With PBEsol, we obtain for Ba3Ca5Cd2 (P1) a longitudinal wave velocity of the polycrystalline aggregate of 2.884 km s⁻¹, a speed of sound (shear waves, polycrystal) of 1.652 km s⁻¹ and a θ_D^el of 159.9 K.

With rigid-ion Morse (force field), we obtain for Ge1 O8 Sr6 (No. 225) a longitudinal wave velocity of the polycrystalline aggregate of 5.399 km s⁻¹, a speed of sound (shear waves, polycrystal) of 3.101 km s⁻¹ and a θ_D^el of 399.0 K.

With PBEsol, we obtain for Au2 Cu1 Fe1 (No. 123) a longitudinal wave velocity of the polycrystalline aggregate of 3.923 km s⁻¹, a speed of sound (shear waves, polycrystal) of 1.682 km s⁻¹ and a θ_D^el of 233.0 K.

Calculations on YLi4Ag (F-43m) with PBEsol yield a longitudinal wave velocity of the polycrystalline aggregate of 3.572 km s⁻¹, a speed of sound (shear waves, polycrystal) of 1.597 km s⁻¹ and a θ_D^el of 204.8 K.

Calculations on ScAgZn2 (F-43m) with MACE-MPA-0 (machine-learned potential) yield a longitudinal wave velocity of the polycrystalline aggregate of 3.950 km s⁻¹, a speed of sound (shear waves, polycrystal) of 1.797 km s⁻¹ and a θ_D^el of 233.9 K.

With SevenNet-0 (machine-learned potential), we obtain for LiYPdPb (F-43m) a longitudinal wave velocity of the polycrystalline aggregate of 3.382 km s⁻¹, a speed of sound (shear waves, polycrystal) of 1.392 km s⁻¹ and a θ_D^el of 172.5 K.

Calculations on Ir1 Nb1 Pb1 (No. 216) with PET-OMAD-S (machine-learned potential) yield a longitudinal wave velocity of the polycrystalline aggregate of 4.110 km s⁻¹, a speed of sound (shear waves, polycrystal) of 1.769 km s⁻¹ and a θ_D^el of 217.4 K.

With PET-OMat-S+D3(BJ) (machine-learned potential), we obtain for Ag3 Nb1 S4 (No. 215) a longitudinal wave velocity of the polycrystalline aggregate of 3.201 km s⁻¹, a speed of sound (shear waves, polycrystal) of 1.671 km s⁻¹ and a θ_D^el of 187.5 K.